First-principles data

According to HSE, LuOs2 intermetallic (P63/mmc) (crystal structure from r2SCAN) has a ρλ along the a axis at constant λ of 16.8 ×10⁻¹⁶ Ω m², a ρλ along the c axis at constant λ of 6.89 ×10⁻¹⁶ Ω m² and a ρλ product (constant mean free path, from the direction-averaged conductivity) of 11.4 ×10⁻¹⁶ Ω m².
According to r2SCAN + T-matrix and Boltzmann transport, substitutional C on the N site (CN) in beta-Si3N4 (N(2c) site on the threefold axis, neutral, 1 unpaired electron, defect concentration 1 × 10²⁰ cm⁻³, directionally averaged) (remark: this method missed its lab check; leaves out scattering by the defect's spin or reorientation; this method makes the pure crystal's conductivity far too high) has a LTC at 300 K with the defect modelled solely by its mass difference ΔM of 203 W/(m K) and a phonon thermal conductivity at 300 K with defect-induced force-constant changes but no mass difference of 177 W/(m K).